Simulation summary

compound, case, method, remark, result
gaseous Mo(CO)4(SMe2)⁻, "doublet, anion of: tetracarbonyl(dimethyl sulfide)molybdenum", ωB97X-D3(BJ), -, zero-point energy 3.006 eV
gaseous AlCl3(thf), name: trichloro(tetrahydrofuran)aluminium, ωB97X-D3(BJ), -, zero-point energy 3.422 eV
gaseous TiClBr3⁻, "doublet, anion of: tribromochlorotitanium", ωB97X-D3(BJ), -, zero-point energy 0.102 eV; harmonic frequency of the softest vibrational mode 35 cm^-1; highest harmonic frequency 412 cm^-1
gaseous Si2H4, name: disilene, ωB97X-D3(BJ), -, zero-point energy 0.862 eV; harmonic frequency of the softest vibrational mode 134 cm^-1; highest harmonic frequency 2311 cm^-1
gaseous RuClBr⁺, "quartet, cation of: bromochlororuthenium", ωB97X-D3(BJ), -, zero-point energy 0.058 eV
gaseous AsPhCl2⁺, "doublet, cation of: dichloro(phenyl)arsine", ωB97X-D3(BJ), -, zero-point energy 2.574 eV
gaseous AsH3⁺, "doublet, cation of: arsine", ωB97X-D3(BJ), -, zero-point energy 0.604 eV
gaseous RuI⁻, "quintet, anion of: ruthenium monoiodide", ωB97X-D3(BJ), -, zero-point energy 0.010 eV; vibrational constant ω_e 162 cm^-1
gaseous SnMe3(NHtBu), name: (tert-butylamido)trimethyltin, ωB97X-D3(BJ), -, zero-point energy 6.732 eV
gaseous AlMe2Cl, name: chlorodimethylaluminium (DMAC), ωB97X-D3(BJ), -, zero-point energy 1.985 eV
gaseous SiCl(NH2)⁺, "doublet, cation of: amidochlorosilicon", ωB97X-D3(BJ), -, zero-point energy 0.768 eV; harmonic frequency of the softest vibrational mode 230 cm^-1; highest harmonic frequency 3634 cm^-1
gaseous RuF2(CO)2⁺, "quartet, cation of: dicarbonyldifluororuthenium", ωB97X-D3(BJ), -, zero-point energy 0.557 eV; harmonic frequency of the softest vibrational mode 76 cm^-1; highest harmonic frequency 2375 cm^-1
gaseous Ir(Me-amd)2⁺, "singlet, cation of: bis(N,N'-dimethylacetamidinato)iridium", ωB97X-D3(BJ), a ground state's spin is unsure, zero-point energy 7.261 eV
gaseous FeMe2, name: dimethyliron, ωB97X-D3(BJ), -, zero-point energy 1.858 eV
gaseous SnCl2(OiPr), name: dichloro(isopropoxo)tin, ωB97X-D3(BJ), -, zero-point energy 2.741 eV
gaseous Ti(MeCp)F3⁺, "doublet, cation of: trifluoro(methylcyclopentadienyl)titanium", ωB97X-D3(BJ), -, zero-point energy 3.215 eV
gaseous Re(OH)4⁺, "singlet, cation of: tetrahydroxorhenium", ωB97X-D3(BJ), -, zero-point energy 1.510 eV
gaseous AlH(NEtMe)⁺, "singlet, cation of: (ethylmethylamido)hydridoaluminium", ωB97X-D3(BJ), -, zero-point energy 3.209 eV
gaseous GeHFCl2⁺, "doublet, cation of: dichlorofluorogermane", ωB97X-D3(BJ), -, zero-point energy 0.354 eV; harmonic frequency of the softest vibrational mode 152 cm^-1; highest harmonic frequency 2310 cm^-1
gaseous SbBr, name: antimony monobromide, ωB97X-D3(BJ), -, zero-point energy 0.017 eV; vibrational constant ω_e 276 cm^-1
gaseous IrCp(py)⁻, "doublet, rearranged, anion of: (cyclopentadienyl)(pyridine)iridium", ωB97X-D3(BJ), the ion is at best metastable, zero-point energy 4.639 eV
gaseous Mo(EtCp)2⁻, "doublet, anion of: bis(ethylcyclopentadienyl)molybdenum", ωB97X-D3(BJ), -, zero-point energy 7.570 eV
gaseous AlMe2Br⁺, "doublet, cation of: bromodimethylaluminium", ωB97X-D3(BJ), -, zero-point energy 1.926 eV
gaseous TiH(NHMe)3⁻, "doublet, anion of: hydridotris(methylamido)titanium", ωB97X-D3(BJ), -, zero-point energy 4.437 eV